Calculated properties

Crystal; Space group; Case; Theory; Remark; Formation energy [eV]
TiTaSi2; P-6m2; neutral Ta vacancy, 36-atom cell, from the pure elements; r2SCAN meta-GGA; doubtful; 1.91
ordered Mg₀.₅Zn₀.₅O; #8; neutral magnesium vacancy (site 2 of 3), 36-atom simulation cell, with respect to the elemental phases; vdW-DF-C09; doubtful: it includes the strain energy of another functional's geometry; 8.82
half-Heusler RuTaSb; -; neutral ruthenium antisite on the antimony site, 24-atom simulation cell, with respect to the elemental phases; r2SCAN meta-GGA; -; 4.10
ordered AlSe₀.₅S₀.₅; #160; neutral aluminum antisite on the sulfur site, 28-atom simulation cell, with respect to the elemental phases; PBE+D3(BJ); -; 4.59
TiMoS3Te; P3m1; neutral Te-on-Mo antisite, 24-atom cell, from the pure elements; PBE+D3(BJ); -; 4.23
SnIn₃Au₂; #160; neutral indium self-interstitial, 24-atom simulation cell, with respect to the elemental phases; RPBE; doubtful: it includes the strain energy of another functional's geometry; 2.47
Ge5Si; P-3m1; neutral Si vacancy, 36-atom cell, Ge-rich; PET-OMat-S (machine-learned potential); -; 2.54
NbTiCN; #160; neutral niobium antisite on the titanium site, 28-atom simulation cell, with respect to the elemental phases; PET-MAD-S 1.6 (machine-learned potential); -; 1.16
ordered CdTe₀.₅Se₀.₅; #115; neutral tellurium vacancy, 32-atom simulation cell, with respect to the elemental phases; r2SCAN+rVV10; doubtful: it includes the strain energy of another functional's geometry; 2.71
Hf₅CN₄; #71; neutral nitrogen vacancy (site 2 of 2), 30-atom simulation cell, with respect to the elemental phases; PET-MAD-S 1.6 (machine-learned potential); -; 3.46
corundum-type V₂O₃; #167; neutral vanadium self-interstitial, V-rich case, periodic cell with 40 atoms; DFT (PBE); -; 0.79
S; P3121; neutral F interstitial, 24-atom cell, from the pure elements; DFT (PBEsol); -; -0.95